Simulation summary

DFT-PBEsol predicts that Zr3In (P63/mmc) (remark: without LO-TO splitting) has a maximum zone-center phonon frequency (no LO-TO splitting) of 202 cm^-1.